{"formula": "intermetallic Zn3Al", "sg": "P4/mmm", "case": "(110) surface plane, 9.8 Å thick film", "xc": "GGA-PBEsol", "remark": "doubtful", "work function φ [eV]": 4.58}